Calculated properties

[MACE-MPA-0 (machine-learned potential)] Y2Ir3Cu in R-3m (remark: without LO-TO splitting): ω_max(Γ) = 228 cm^-1
[hybrid DFT (HSE06)] BeCu2BrCl3 in Cm, -2.4% biaxial strain in the (010) plane, other dimensions held (remark: without LO-TO splitting): ω_max(Γ) = 562 cm^-1